According to transition-state theory with Eckart tunneling on ωB97M-V//ωB97X-D3(BJ), the gas-phase ligand exchange Ga(CH3)3 + Si(CH3)3(N(CH3)2) → Ga(N(CH3)2)(CH3)2 + Si(CH3)4 (remark: not checked against measurements) has a log10 of the reaction probability per collision (100 °C, high-pressure limit) of -23.8, a log10 of the reaction probability per collision (200 °C, high-pressure limit) of -20.5, a log10 of the reaction probability per collision (300 °C, high-pressure limit) of -18.3 and a log10 of the reaction probability per collision (400 °C, high-pressure limit) of -16.7.

At the transition-state theory with Eckart tunneling on ωB97M-V//ωB97X-D3(BJ) level, gas-phase protolytic ligand exchange between AlCl3 and CH3C(O)OH forming Al(CH3C(O)O)Cl2 and HCl (remark: this method missed its lab check on rates; overstated, as the saddle lies below the reactants) shows a log10 of the reaction probability per collision (100 °C, high-pressure limit) of -0.2, a log10 of the reaction probability per collision (200 °C, high-pressure limit) of -1.0, a log10 of the reaction probability per collision (300 °C, high-pressure limit) of -1.6 and a log10 of the reaction probability per collision (400 °C, high-pressure limit) of -2.0.

At the transition-state theory with Eckart tunneling on ωB97M-V//ωB97X-D3(BJ) level, the gas-phase reaction between SiCl(CH<sub>3</sub>)<sub>3</sub> and GeH<sub>2</sub> yielding the insertion product CH<sub>3</sub>Si(CH<sub>3</sub>)<sub>2</sub>GeH<sub>2</sub>Cl (remark: this method missed its lab check on rates; may be far slower at low pressure) shows a log10 of the reaction probability per collision (100 °C, high-pressure limit) of -8.5, a log10 of the reaction probability per collision (200 °C, high-pressure limit) of -7.7, a log10 of the reaction probability per collision (300 °C, high-pressure limit) of -7.2 and a log10 of the reaction probability per collision (400 °C, high-pressure limit) of -6.9.

At the transition-state theory with Eckart tunneling on ωB97M-V//ωB97X-D3(BJ) level, the bimolecular gas-phase exchange HfHI<sub>3</sub> + SiH<sub>4</sub> → HfH<sub>2</sub>I<sub>2</sub> + SiH<sub>3</sub>I (remark: not checked against measurements) shows a log10 of the reaction probability per collision (100 °C, high-pressure limit) of -17.5, a log10 of the reaction probability per collision (200 °C, high-pressure limit) of -14.8, a log10 of the reaction probability per collision (300 °C, high-pressure limit) of -13.0 and a log10 of the reaction probability per collision (400 °C, high-pressure limit) of -11.7.

At the transition-state theory with Eckart tunneling on ωB97M-V//ωB97X-D3(BJ) level, the gas-phase oxidative addition WCp2 + H2S → WHCp2(SH) (remark: this method missed its lab check on rates; part of the path wasn't followed, so the barrier may be higher; needs a change of spin, so may be far slower; may be far slower at low pressure; a path in another spin may be far faster; strong spin-orbit coupling is left out) shows a log10 of the reaction probability per collision (100 °C, triplet path, high-pressure limit) of -9.3, a log10 of the reaction probability per collision (200 °C, triplet path, high-pressure limit) of -8.1, a log10 of the reaction probability per collision (300 °C, triplet path, high-pressure limit) of -7.3 and a log10 of the reaction probability per collision (400 °C, triplet path, high-pressure limit) of -6.8.

According to transition-state theory with Eckart tunneling on ωB97M-V//ωB97X-D3(BJ), the gas-phase ligand exchange WH2Cp2 + Al(C2H5)3 → WH(C2H5)Cp2 + AlH(C2H5)2 (remark: not checked against measurements) has a log10 of the reaction probability per collision (100 °C, high-pressure limit) of -28.0, a log10 of the reaction probability per collision (200 °C, high-pressure limit) of -23.6, a log10 of the reaction probability per collision (300 °C, high-pressure limit) of -20.6 and a log10 of the reaction probability per collision (400 °C, high-pressure limit) of -18.5.

According to transition-state theory with Eckart tunneling on ωB97M-V//ωB97X-D3(BJ), the gas-phase protolysis TiCp(OH)Cl2 + H2O → TiCp(OH)2Cl + HCl (remark: this method missed its lab check on rates) has a log10 of the reaction probability per collision (100 °C, high-pressure limit) of -9.7, a log10 of the reaction probability per collision (200 °C, high-pressure limit) of -8.8, a log10 of the reaction probability per collision (300 °C, high-pressure limit) of -8.2 and a log10 of the reaction probability per collision (400 °C, high-pressure limit) of -7.8.

At the transition-state theory with Eckart tunneling on ωB97M-V//ωB97X-D3(BJ) level, the gas-phase abstraction Ru(PhEt)(chd) + F → Ru(cyclo[CH2CHCHCHCHCH])(PhEt) + HF (PhEt: ethylbenzene, chd: 1,3-cyclohexadiene) (remark: not checked against measurements; in ωB97M-V at 300 °C it's limited by collisions, so only an upper bound; overstated, as the saddle lies below the reactants) shows a log10 of the reaction probability per collision (100 °C, high-pressure limit) of 0.0, a log10 of the reaction probability per collision (200 °C, high-pressure limit) of 0.0, a log10 of the reaction probability per collision (300 °C, high-pressure limit) of 0.0 and a log10 of the reaction probability per collision (400 °C, high-pressure limit) of 0.0.

At the transition-state theory with Eckart tunneling on ωB97M-V//ωB97X-D3(BJ) level, the gas-phase protolysis Sc(Me-amd)Cp2 + HCOOH → Sc(Me-amd)(HCOO)Cp + CpH (Me-amd: N,N'-dimethylacetamidinate) (remark: this method missed its lab check on rates) shows a log10 of the reaction probability per collision (100 °C, high-pressure limit) of -9.0, a log10 of the reaction probability per collision (200 °C, high-pressure limit) of -8.4, a log10 of the reaction probability per collision (300 °C, high-pressure limit) of -7.9 and a log10 of the reaction probability per collision (400 °C, high-pressure limit) of -7.6.

According to transition-state theory with Eckart tunneling on ωB97M-V//ωB97X-D3(BJ), the gas-phase reaction Hf(N(CH3)2)3Cp + cyclo[CH2SiH2CH2SiH2] → Hf(CH2SiH2CH2SiH2(cyclo[CHCHCHCHCH]))(N(CH3)2)3 (second reactant: a molecular model of a carbosilane ring of two Si; surface modeled: a low-k organosilicate) (remark: not checked against measurements; another of the model's groups binds in the highest saddle, which may lie too low) has a log10 of the reaction probability per collision (100 °C, high-pressure limit) of -34.3, a log10 of the reaction probability per collision (200 °C, high-pressure limit) of -28.4, a log10 of the reaction probability per collision (300 °C, high-pressure limit) of -24.5 and a log10 of the reaction probability per collision (400 °C, high-pressure limit) of -21.8.

At the transition-state theory with Eckart tunneling on ωB97M-V//ωB97X-D3(BJ) level, the gas-phase silylation reaction Ta((CH<sub>3</sub>)<sub>3</sub>CN)(N(CH<sub>3</sub>)<sub>2</sub>)3 + SiHCl<sub>3</sub> → Ta((CH<sub>3</sub>)<sub>3</sub>CN)(N(CH<sub>3</sub>)<sub>2</sub>)2(SiCl<sub>3</sub>) + HN(CH<sub>3</sub>)<sub>2</sub> (remark: not checked against measurements; one step's saddle wasn't found in DFT) shows a log10 of the reaction probability per collision (100 °C, high-pressure limit) of -13.0, a log10 of the reaction probability per collision (200 °C, high-pressure limit) of -11.5, a log10 of the reaction probability per collision (300 °C, high-pressure limit) of -10.5 and a log10 of the reaction probability per collision (400 °C, high-pressure limit) of -9.7.

According to transition-state theory with Eckart tunneling on ωB97M-V//ωB97X-D3(BJ), the gas-phase oxidative addition Co(CH2CHCH2)(CO)2 + CH3OH → CoH(CH2CHCH2)(CH3O)(CO)2 (remark: this method missed its lab check on rates; may be far slower at low pressure) has a log10 of the reaction probability per collision (100 °C, high-pressure limit) of -23.9, a log10 of the reaction probability per collision (200 °C, high-pressure limit) of -20.1, a log10 of the reaction probability per collision (300 °C, high-pressure limit) of -17.6 and a log10 of the reaction probability per collision (400 °C, high-pressure limit) of -15.7.

According to transition-state theory with Eckart tunneling on ωB97M-V//ωB97X-D3(BJ), the gas-phase protolysis Pt(CH3O)(MeCp)(CH3)2 + CH3OH → Pt(CH3O)2(MeCp)(CH3) + CH4 (remark: this method missed its lab check on rates; part of the path wasn't followed, so the barrier may be higher) has a log10 of the reaction probability per collision (100 °C, high-pressure limit) of -28.2, a log10 of the reaction probability per collision (200 °C, high-pressure limit) of -23.4, a log10 of the reaction probability per collision (300 °C, high-pressure limit) of -20.2 and a log10 of the reaction probability per collision (400 °C, high-pressure limit) of -18.0.

According to transition-state theory with Eckart tunneling on ωB97M-V//ωB97X-D3(BJ), the gas-phase ligand exchange MoOF4 + (CH3)2NNH2 → MoO(CH3N(CH3)NH)F3 + HF (remark: this method missed its lab check on rates; overstated, as the saddle lies below the reactants) has a log10 of the reaction probability per collision (100 °C, high-pressure limit) of -3.2, a log10 of the reaction probability per collision (200 °C, high-pressure limit) of -3.9, a log10 of the reaction probability per collision (300 °C, high-pressure limit) of -4.2 and a log10 of the reaction probability per collision (400 °C, high-pressure limit) of -4.5.

At the transition-state theory with Eckart tunneling on ωB97M-V//ωB97X-D3(BJ) level, the gas-phase silylation NiCp(NO) + SiH4 → Ni(SiH3)(NO) + CpH (remark: not checked against measurements; spin-contaminated) shows a log10 of the reaction probability per collision (100 °C, high-pressure limit) of -24.9, a log10 of the reaction probability per collision (200 °C, high-pressure limit) of -20.1, a log10 of the reaction probability per collision (300 °C, high-pressure limit) of -16.9 and a log10 of the reaction probability per collision (400 °C, high-pressure limit) of -14.7.

According to transition-state theory with Eckart tunneling on ωB97M-V//ωB97X-D3(BJ), the gas-phase conversion of Ti(NH<sub>2</sub>)<sub>2</sub>I<sub>2</sub> to Ti(NH<sub>2</sub>)<sub>3</sub>I via protonolysis by NH<sub>3</sub> with release of HI (remark: this method missed its lab check on rates) has a log10 of the reaction probability per collision (100 °C, high-pressure limit) of -11.4, a log10 of the reaction probability per collision (200 °C, high-pressure limit) of -10.0, a log10 of the reaction probability per collision (300 °C, high-pressure limit) of -9.0 and a log10 of the reaction probability per collision (400 °C, high-pressure limit) of -8.3.